Calculated properties

- scandium sesquiselenide (Sc2Se3) (space group Pnma): rVV10 (remark: without LO-TO splitting) highest Γ-point phonon frequency 258 cm⁻¹
- NaLiSnF6 (space group P312), in the NaLiTiF6 lattice: DFT-r2SCAN (remark: without LO-TO splitting) highest Γ-point phonon frequency 593 cm⁻¹
- Hg3PClI2 (space group Pm): PET-MAD-S 1.6 (machine-learned potential) (remark: without LO-TO splitting) highest Γ-point phonon frequency 329 cm⁻¹
- Cd2Hg2SSe3 (space group P3m1): Stillinger-Weber (force field) (remark: without LO-TO splitting) highest Γ-point phonon frequency 341 cm⁻¹
- Pb5STe4 (space group R3m): DFT-PBEsol (remark: without LO-TO splitting) highest Γ-point phonon frequency 202 cm⁻¹
- Hf2TiZr6Ag3 (space group Cmmm), +3% biaxial strain in the (001) plane: DFT-r2SCAN (remark: without LO-TO splitting) highest Γ-point phonon frequency 211 cm⁻¹
- MnRuAl (space group P4/nmm), in the MnFeAl lattice: DFT-r2SCAN (remark: without LO-TO splitting) highest Γ-point phonon frequency 425 cm⁻¹
- Pb4Si3C (space group P3m1): DFT (LDA) (remark: without LO-TO splitting) highest Γ-point phonon frequency 496 cm⁻¹
- SnPt4S3Se7 (space group P3m1): rVV10 (remark: without LO-TO splitting) highest Γ-point phonon frequency 289 cm⁻¹
- BaMn2Bi2 (space group I4/mmm), at 1 GPa: MACE-MPA-0 (machine-learned potential) (remark: without LO-TO splitting) highest Γ-point phonon frequency 161 cm⁻¹
- AgAlGeS4 (space group I-4): DFT-r2SCAN (remark: without LO-TO splitting) highest Γ-point phonon frequency 431 cm⁻¹
- Cu2PS4 (space group I-42m): DFT-PBEsol (remark: without LO-TO splitting) highest Γ-point phonon frequency 505 cm⁻¹
- MoMnFeAl (space group P4mm), +3.6% biaxial strain in the (100) plane: MACE-MPA-0 (machine-learned potential) (remark: without LO-TO splitting) highest Γ-point phonon frequency 257 cm⁻¹
- B4PAs2Sb (space group R3m), +1% isotropic strain within the (11-20) plane: DFT-PBEsol (remark: without LO-TO splitting) highest Γ-point phonon frequency 761 cm⁻¹
- Pb2GaNbO6 (space group P4/mmm): MACE-MPA-0 (machine-learned potential) (remark: without LO-TO splitting) highest Γ-point phonon frequency 672 cm⁻¹
- In2Ga3P3As2 (space group R3m), +1% isotropic strain within the (11-20) plane: DFT-PBEsol (remark: without LO-TO splitting) highest Γ-point phonon frequency 353 cm⁻¹
- KSmSe2 (space group R-3m): PET-OMat-S (machine-learned potential) (remark: without LO-TO splitting) highest Γ-point phonon frequency 168 cm⁻¹
- Sc5GaN6 (space group P2/m): DFT-PBEsol (remark: without LO-TO splitting) highest Γ-point phonon frequency 659 cm⁻¹
- K2CaH3F (space group Immm), -0.5% isotropic strain within the (001) plane: PET-MAD-S 1.6 (machine-learned potential) (remark: without LO-TO splitting) highest Γ-point phonon frequency 1328 cm⁻¹
- Ag2CdSnS4 (space group Pm): DFT-r2SCAN (remark: without LO-TO splitting) highest Γ-point phonon frequency 352 cm⁻¹
- Pt3Ag2Cu (space group P-3m1): DFT-r2SCAN (remark: without LO-TO splitting) highest Γ-point phonon frequency 236 cm⁻¹
- NaLi3Sr2S4 (space group Cm): PET-MAD-S 1.6 (machine-learned potential) (remark: without LO-TO splitting) highest Γ-point phonon frequency 389 cm⁻¹
- Pb2CdSnSe4 (space group P2/m): DFT-PBEsol (remark: without LO-TO splitting) highest Γ-point phonon frequency 148 cm⁻¹
- La2ZnPdO6 (space group R-3): PET-OMat-S (machine-learned potential) (remark: without LO-TO splitting) highest Γ-point phonon frequency 590 cm⁻¹
- In3GaN2As2 (space group Cm), -0.5% biaxial strain in the (010) plane: DFT-PBEsol (remark: without LO-TO splitting) highest Γ-point phonon frequency 539 cm⁻¹
- Pb3SnSe4 (space group R-3m), -3% biaxial strain in the (0001) plane, other dimensions held: DFT-r2SCAN (remark: without LO-TO splitting) highest Γ-point phonon frequency 170 cm⁻¹
- Cd5S4Se (space group Cm): Stillinger-Weber (force field) (remark: without LO-TO splitting) highest Γ-point phonon frequency 378 cm⁻¹
- SrMgPt2Sn (space group I-4m2): GAM (remark: without LO-TO splitting) highest Γ-point phonon frequency 225 cm⁻¹
- Ti3VC3N (space group Amm2): SevenNet-l3i5 (machine-learned potential) (remark: without LO-TO splitting) highest Γ-point phonon frequency 675 cm⁻¹
- VTi2SiC4 (space group P3m1): DFT-r2SCAN (remark: without LO-TO splitting) highest Γ-point phonon frequency 788 cm⁻¹
- CdZn4S4Te (space group R3m), in the MgZn4S4Te lattice: DFT-r2SCAN (remark: without LO-TO splitting) highest Γ-point phonon frequency 350 cm⁻¹
- Ge5SiN8 (space group R-3m): PET-MAD-S 1.6 (machine-learned potential) (remark: without LO-TO splitting) highest Γ-point phonon frequency 871 cm⁻¹